DFT results

tetragonal CoFe3Lu2Si4 [P4/nmm] / r2SCAN meta-GGA / calculated energy gap 0.0 eV
tetragonal CoMnRu4Sn2 [P4/mmm] / r2SCAN meta-GGA / calculated energy gap 0.0 eV